DFT results

According to BEEF-vdW, Ga2LaPd (Cmcm) (compare: unasked) has a BEEF-vdW formation energy of -0.747 eV atom⁻¹ and a BEEF-vdW ensemble standard deviation of the formation energy of 0.063 eV atom⁻¹.